DFT results

Q: What does r2SCAN+rVV10 give for a top Si atom (originally bonded to 4 O) carrying 4 hfac (the surface has 4 H on its O atoms) on a-SiO₂ carrying 1.4 free OH nm⁻² (surface area of 1.45 nm² per cell) (remark: a state may be metastable; another Si also takes a fifth neighbour, which the equation doesn't show; crowded by its periodic images; one patch of a glass that a learned potential made; the site is in a strained three-membered ring; the surface is metastable, as it has a lower form)?
A: The distance the Si atom is displaced outwards is 3.13 Å.